Calculated properties

crystal & system & theory & peak retarding force on the recoiling tungsten atom [eV/Å] & outward normal displacement of W at peak force [Å] & polar ejection angle θ as the W clears the surface [deg] & in-plane kinetic energy of W on leaving the surface [eV] & Ek(slab) when the W gets clear of the surface [eV] & largest displacement of any substrate atom when the tungsten atom breaks free of the surface [Å] \\
\hline
clean W(110) + 4.7 Cl/nm² & recoil ejection of W from the surface, kick along the outward normal to the W atom, which has 10 W-W and 2 W-Cl bonds to the surface and lies 1.83 Å below the highest atom, 0.85 nm² cell at 0 K, one trajectory after a recoil of 13.31 eV & r2SCAN molecular dynamics & 7.09 & 0.82 & 23 & 0.10 & 2.14 & 1.78 \\